| compound | space group | theory | result |
|---|---|---|---|
| LaGdSiO5 | P21/c | r2SCAN | density 6.09 g/cm³; energy above competing phases -8 meV/atom; cohesive energy 6.95 eV/atom |
| Hf2SiN4 | Fd-3m, #227 | r2SCAN | density 9.08 g/cm³; energy above competing phases 258 meV/atom; cohesive energy 6.67 eV/atom; states at Fermi level 0.11 per eV per atom |
| AuAsTeO6 | C2, #5 | r2SCAN | density 6.32 g/cm³; cohesive energy 3.67 eV/atom |
| PtAg2S3 | C2/m, #12 | r2SCAN+rVV10 | density 7.11 g/cm³; energy above competing phases 74 meV/atom; cohesive energy 3.82 eV/atom |
| AgSbO3 | C2/m | r2SCAN | density 6.45 g/cm³; energy above competing phases 52 meV/atom |
| SrMg2Al2N4 | P4/m | r2SCAN | density 3.69 g/cm³; energy above competing phases -40 meV/atom; cohesive energy 4.78 eV/atom |
| Cu3Au-type Ir3Sc | - | r2SCAN | density 17.17 g/cm³; energy above competing phases 7 meV/atom; cohesive energy 6.99 eV/atom; states at Fermi level 1.07 per eV per atom |
| Zr3Sc7Na3S15 | Cm, #8 | r2SCAN | density 3.21 g/cm³; energy above competing phases 71 meV/atom; cohesive energy 5.29 eV/atom; states at Fermi level 0.25 per eV per atom |
| Hf2Sc5Pb2N6 | P63/mmc, #194 | r2SCAN+rVV10 | density 8.33 g/cm³; cohesive energy 6.39 eV/atom; states at Fermi level 0.288 per eV per atom |
| V2W2MoO14 | P1 | r2SCAN+D4 | density 5.05 g/cm³; energy above competing phases 53 meV/atom |
| In2LiN2 | P63/mmc, #194 | r2SCAN | density 6.16 g/cm³; energy above competing phases 40 meV/atom; cohesive energy 3.40 eV/atom |
| TiCrO4 | Cmmm, #65 | r2SCAN | density 4.54 g/cm³; energy above competing phases 53 meV/atom; cohesive energy 5.96 eV/atom; states at Fermi level 0.13 per eV per atom |